DFT results

We ran rev-vdW-DF2//r2SCAN+rVV10 on the reaction Mo(MeCp)(CO)2(NO) → Mo(MeCp)(CO)(NO)* + CO (Mo(MeCp)(CO)2(NO) = dicarbonyl(methylcyclopentadienyl)(nitrosyl)molybdenum) at a full inhibitor layer of acetic acid (bound by AcOH + NH2* → C2H3O2* + NH3; 4.3 per nm²), less one molecule per cell, on amorphous Si3N4 surface with 4.3 NH2 nm⁻² and 4.3 NH nm⁻² (1.16 nm² cell) (remark: not checked against measurements; its edge-sharing tetrahedra may be unusually reactive; one patch of a glass that a learned potential made; the slab has a lower form) and found that its transition-state energy (relative to the separated reactants) is 1.17 eV, its activation barrier (from the adsorbed state) is 1.89 eV, its shift of the transition-state energy by the inhibitor (inhibited less uninhibited surface, each at its best site) is 0.64 eV, its reaction energy (from the separated reactants to the adsorbed products) is 0.72 eV and its reaction energy (from the separated reactants to the separated products) is 0.86 eV.

We ran ωB97M-V//r2SCAN+rVV10 on the reaction [C2H3O2]* + Mo(CO)6 → [C2H3O2]Mo(CO)5* + CO at a full inhibitor layer of acetic acid (bound by AcOH + OH* → C2H3O2* + H2O; 3.4 per nm²) on OH-terminated amorphous SiO2 (4.1 OH nm⁻²) (1.45 nm² cell) (remark: not checked against measurements; from a constrained structure, not a true saddle; one patch of a glass that a learned potential made; the slab has a lower form) and found that its transition-state energy (relative to the separated reactants) is 0.68 eV and its activation barrier (from the adsorbed state) is 1.43 eV.

We ran optB88-vdW//r2SCAN+rVV10 on the reaction HfCp(OMe)3 → HfC8H14O3(H)* (in which the surface's O-H bond parts, with what it took from the surface in brackets; HfCp(OMe)3 = (cyclopentadienyl)trimethoxohafnium) on OH-terminated amorphous Ta2O5 (4.7 OH nm⁻²) (1.27 nm² cell) (remark: r2SCAN+rVV10 missed its lab check on barriers; from a constrained structure, not a true saddle; one patch of a glass that a learned potential made; the slab has a lower form) and found that its transition-state energy (relative to the separated reactants) is -2.22 eV.

We ran rev-vdW-DF2//r2SCAN+rVV10 on the reaction [C5H7O2]* + MoF6 → F* + [C5H7O2]MoF5* at a full inhibitor layer of acetylacetone (enol) (bound by Hacac → C5H7O2* + ½ H2; 2.7 per nm²) on clean tungsten (110) surface (1.48 nm² cell) (remark: not checked against measurements; from a constrained structure, not a true saddle; its electronic state is in doubt) and found that its transition-state energy (relative to the separated reactants) is 0.11 eV.

When the reaction [CH3O3S]* + HfCl4 → Cl* + [CH3O3S]HfCl3* at a full inhibitor layer of methanesulfonic acid (bound by MeSO3H → CH3SO3* + ½ H2; 5.4 per nm²) on clean copper (111) surface (1.48 nm² cell) is calculated with r2SCAN+rVV10 (remark: not checked against measurements; the reference layer relaxed to a lower form), the transition-state energy (relative to the separated reactants) is 0.07 eV, the activation barrier (from the adsorbed state) is 1.13 eV and the reaction energy (from the separated reactants to the adsorbed products) is -1.67 eV.

We ran rev-vdW-DF2//r2SCAN+rVV10 on the reaction TaCl5 → TaCl4* + Cl* at a full inhibitor layer of (dimethylamino)trimethylsilane (bound by SiMe3(NMe2) → SiC5H14N* + ½ H2; 2.0 per nm²), less one molecule per cell, on clean molybdenum (110) surface (1.54 nm² cell) (remark: not checked against measurements) and found that its transition-state energy (relative to the separated reactants) is -4.47 eV, its activation barrier (from the adsorbed state) is 0.01 eV and its reaction energy (from the separated reactants to the adsorbed products) is -4.52 eV.

When the reaction Hf(NMe2)4 → C8H23HfN4* + H* (by C-H scission; Hf(NMe2)4 = tetrakis(dimethylamido)hafnium) at a full inhibitor layer of isopropanol (bound by iPrOH → C3H7O* + ½ H2; 3.8 per nm²) on clean ruthenium (0001) surface (1.57 nm² cell) is calculated with optB88-vdW//r2SCAN+rVV10 (remark: not checked against measurements; an unconfirmed saddle; the inhibitors move aside, over an unknown barrier), the transition-state energy (relative to the separated reactants) is 0.52 eV, the activation barrier (from the adsorbed state) is 1.30 eV and the shift of the transition-state energy by the inhibitor (inhibited less uninhibited surface, each at its best site) is 3.25 eV.

We ran optB88-vdW//r2SCAN+rVV10 on the reaction Ru(EtCp)(dmpd) → Ru(EtCp)* + dmpd* (Ru(EtCp)(dmpd) = (2,4-dimethylpentadienyl)(ethylcyclopentadienyl)ruthenium) at a full inhibitor layer of pyridine (bound by pyridine → C5H4N* + ½ H2; 4.5 per nm²) on clean TiN(100) surface (1.78 nm² cell) (remark: not checked against measurements; from a constrained structure, not a true saddle; its electronic state is in doubt) and found that its transition-state energy (relative to the separated reactants) is 8.16 eV, its activation barrier (from the adsorbed state) is 8.96 eV and its shift of the transition-state energy by the inhibitor (inhibited less uninhibited surface, each at its best site) is 8.17 eV.

We ran rev-vdW-DF2 on r2SCAN+rVV10 geometries on the reaction P=O + HF → P(F)-OH of one molecule with one P=O bond in PSG with a cation fraction P/(P + Si) of 1/9 (model Si32P4O74) (at one 1.46 Å bond picked as typical, with the attacked P bonded to 4 O, and the double bond's O to 1 P) (remark: barely checked against measurements; the glass is a bond-switching model; probably about 0.2 eV too low, to judge by coupled cluster on molecules) and found that its transition-state energy (relative to the free gas and the empty glass) is 0.62 eV and its activation barrier (from the molecule's lowest state beside the bond) is 1.09 eV.

We ran rev-vdW-DF2//r2SCAN+rVV10 on the reaction O-H* + MoO2Cl2 → O-MoO2Cl* + HCl at a full inhibitor layer of butylphosphonic acid (bound by BuPO3H2 + OH* → PC4H10O3* + H2O; 3.4 per nm²), less one molecule per cell, on native oxide of molybdenum, modeled as amorphous MoO3 with 4.1 OH per nm² (1.46 nm² cell) (remark: not checked against measurements; from a constrained structure, not a true saddle; one patch of a glass that a learned potential made; the products lie above the transition state; the reference layer relaxed to a lower form) and found that its transition-state energy (relative to the separated reactants) is 0.09 eV and its shift of the transition-state energy by the inhibitor (inhibited less uninhibited surface, each at its best site) is -0.07 eV.

When the reaction Si-H + H2 → Si-H + H2 of one molecule with one Si-H bond in amorphous Si:H at 10 at.% H concentration (cell composition H12Si108) (mean over 3 typical bonds) is calculated with PBE0-D3(BJ) on r2SCAN+rVV10 geometries (remark: barely checked against measurements; a learned potential made the glass; some cells of the glass have a lower form; probably about 0.2 eV too low, to judge by coupled cluster on molecules), the transition-state energy (relative to the free gas and the empty glass) is 2.41 eV.

When the reaction Si-N + H2O → Si-OH + H-N of one molecule with one Si-N bond in H-containing amorphous SiOCN (11 at.% H, simulated as Si40O40N18C10H14) (mean over 3 typical bonds) is calculated with r2SCAN+rVV10 (remark: barely checked against measurements; the glass is a bond-switching model; probably about 0.2 eV too low, to judge by coupled cluster on molecules; at some sites the attacked bond doesn't fully break; at some sites it includes a lasting rearrangement of the glass; at some sites a higher saddle may lie on the way), the transition-state energy (relative to the free gas and the empty glass) is 1.39 eV.

We ran r2SCAN on r2SCAN+rVV10 geometries on the reaction Si-N + HF → Si-F + H-N of one molecule with one Si-N bond in hydrogenated amorphous silicon carbonitride (SiCN:H) with 39% H (modelled as Si36N22C28H54) (mean over 3 typical bonds) (remark: barely checked against measurements; the glass is a bond-switching model; probably about 0.2 eV too low, to judge by coupled cluster on molecules; at some sites the attacked bond doesn't fully break; at some sites a higher saddle may lie on the way) and found that its transition-state energy (relative to the free gas and the empty glass) is 0.92 eV and its activation barrier (from the molecule's lowest state beside the bond) is 1.31 eV.

We ran r2SCAN on r2SCAN+rVV10 geometries on the reaction Ti-O + H2 → Ti-H + H-O of one molecule with one Ti-O bond in a-TiO2 (lowest found in a search over such bonds) (remark: barely checked against measurements; a learned potential made the glass; probably about 0.2 eV too low, to judge by coupled cluster on molecules; the search is unsure in glasses with a metal; reducing the cations instead may be far more favourable; the attacked bond doesn't fully break) and found that its transition-state energy (relative to the free gas and the empty glass) is 1.26 eV.

When the reaction [C6H6N]* + MoCl5 → Cl* + [C6H6N]MoCl4 at a full inhibitor layer of aniline (bound by aniline + OH* → C6H6N* + H2O; 4.5 per nm²) on amorphous Al2O3 with 7.2 OH per nm² (1.11 nm² cell) is calculated with HSE06-D3(BJ)//r2SCAN+rVV10 (remark: not checked against measurements; a higher saddle may lie on the way; from a constrained structure, not a true saddle; one patch of a glass that a learned potential made; the constraint may raise the top; the slab has a lower form), the transition-state energy (relative to the separated reactants) is 1.68 eV.

When the reaction O-H* + Hf(NMe2)4 → O-Hf(NMe2)3* + HNMe2 (Hf(NMe2)4 = tetrakis(dimethylamido)hafnium) at a full inhibitor layer of 3-hexyne (bound by hexyne + H* → C6H11*; 2.8 per nm²), less one molecule per cell, on Cu2O(100) with 5.6×10¹⁴ cm⁻² bridging OH (copper native oxide model) (1.43 nm² cell) is calculated with optB88-vdW//r2SCAN+rVV10 (remark: not checked against measurements), the transition-state energy (relative to the separated reactants) is -0.46 eV, the activation barrier (from the adsorbed state) is 0.60 eV, the reaction energy (from the separated reactants to the adsorbed products) is -1.29 eV and the reaction energy (from the separated reactants to the separated products) is -0.93 eV.

We ran optB88-vdW//r2SCAN+rVV10 on the reaction MoOF4 → MoOF3* + F* on wurtzite CoO(0001) with 5.7 bridging OH per nm² (a model of cobalt's native oxide) (1.40 nm² cell) (remark: r2SCAN+rVV10 missed its lab check on barriers; a higher saddle may lie on the way; other bonds change too; this method nearly closes the oxide's gap) and found that its transition-state energy (relative to the separated reactants) is -2.08 eV.

When the reaction Si-N + HF → Si-F + H-N of one molecule with one Si-N bond in a-Si2N2O (at one 1.75 Å bond picked as typical, with the attacked Si bonded to 1 O and 3 N, and the leaving N to 3 Si at angles of 87° and 134° to the bond) is calculated with rev-vdW-DF2 on r2SCAN+rVV10 geometries (remark: barely checked against measurements; a learned potential made the glass; other bonds change too; probably about 0.2 eV too low, to judge by coupled cluster on molecules; the highest of 3 saddles), the transition-state energy (relative to the free gas and the empty glass) is 1.55 eV and the activation barrier (from the molecule's lowest state beside the bond) is 2.07 eV.

We ran rev-vdW-DF2 on r2SCAN+rVV10 geometries on the reaction Si-F + NH3 → Si-NH2 + HF of one molecule with one Si-F bond in Si36F8O68 model of FSG (SiOF) containing 7 atom % F (at one 1.58 Å bond picked as typical, with the attacked Si bonded to F at 1.58, O at 1.60, O at 1.62 and O at 1.62 Å, and the leaving F to 1 Si) (remark: barely checked against measurements; the glass is a bond-switching model; probably about 0.2 eV too low, to judge by coupled cluster on molecules) and found that its transition-state energy (relative to the free gas and the empty glass) is 0.86 eV and its activation barrier (from the molecule's lowest state beside the bond) is 1.26 eV.

When the reaction Ru(tmm)(CO)3 → Ru(tmm)(CO)2* + CO (Ru(tmm)(CO)3 = tricarbonyl(trimethylenemethane)ruthenium) at a full inhibitor layer of butanethiol (bound by BuSH + OH* → C4H9S* + H2O; 5.2 per nm²) on OH-terminated amorphous InGaZnO4 (6.9 OH nm⁻²) (1.16 nm² cell) is calculated with optB88-vdW//r2SCAN+rVV10 (remark: not checked against measurements; from a constrained structure, not a true saddle; one patch of a glass that a learned potential made; the slab has a lower form), the transition-state energy (relative to the separated reactants) is 5.29 eV, the activation barrier (from the adsorbed state) is 6.03 eV and the shift of the transition-state energy by the inhibitor (inhibited less uninhibited surface, each at its best site) is 4.72 eV.

We ran HSE06-D3(BJ)//r2SCAN+rVV10 on the reaction [C4H9O3P]H* + Ru(EtCp)2 → [C4H9O3P]Ru(EtCp)* + EtCpH (Ru(EtCp)2 = bis(ethylcyclopentadienyl)ruthenium) at a full inhibitor layer of butylphosphonic acid (bound by BuPO3H2 + OH* → PC4H10O3* + H2O; 3.3 per nm²), less one molecule per cell, on OH-terminated amorphous HfO2 (6.7 OH nm⁻²) (1.19 nm² cell) (remark: not checked against measurements; from a constrained structure, not a true saddle; one patch of a glass that a learned potential made) and found that its transition-state energy (relative to the separated reactants) is 1.71 eV and its activation barrier (from the adsorbed state) is 3.07 eV.